First-principles data

GGA-PBEsol run on Al2ScN3 in P3m1, +3% strain along the [0001] axis, no transverse cell relaxation finished: effective mass of electrons = 1.25 m_0
MS2 run on Cu2O in Pn-3m, +1% biaxial strain in the (001) plane, other dimensions held finished: effective mass of electrons = 0.98 m_0 [experiment: unstrained Cu2O (Pn-3m): electron mass = 0.99 m_e]
GFN1-xTB (tight binding) run on BN in F-43m, -2% biaxial strain in the (110) plane finished: effective mass of electrons = 0.85 m_0
GLLB-SC run on antifluorite Li2Te finished: effective mass of electrons = 0.36 m_0
r2SCAN meta-GGA run on CoZrAs in F-43m finished: effective mass of electrons = 2.22 m_0
GGA-PBEsol run on Al3PAs2 in P3m1, (10-10) in-plane biaxial strain of -2% finished: effective mass of electrons = 0.32 m_0
r2SCAN meta-GGA run on Si2N2O in Cmc21, at 4 GPa finished: effective mass of electrons = 0.46 m_0
mBJ run on InGaB2N4 in I-4 finished: effective mass of electrons = 0.40 m_0
GGA-PBEsol run on NaCl-type SrO finished: effective mass of electrons = 0.50 m_0 [experiment: electron mass = 0.77 m_e (polaron, Hall mobility)]
r2SCAN meta-GGA run on rock-salt NaBr, (110) in-plane biaxial strain of -1% finished: effective mass of electrons = 0.33 m_0
GGA-PBE run on BAl2As2Sb in I-4m2 (remark: doubtful: the gap is so narrow that the bands may be inverted) finished: effective mass of electrons = 0.21 m_0
DFT-LDA run on RhNaK2F6 in Fm-3m finished: effective mass of electrons = 1.77 m_0
GGA-PBEsol run on 2H-AlAgO2 finished: effective mass of electrons = 0.50 m_0
GGA-PBEsol run on InNaS2 in R-3m finished: effective mass of electrons = 0.40 m_0
DFT-LDA run on ScGaPAs in R3m finished: effective mass of electrons = 0.53 m_0
GLLB-SC run on CuScS2 in P3m1, uniaxially strained by +0.8% along [0001] finished: effective mass of electrons = 0.79 m_0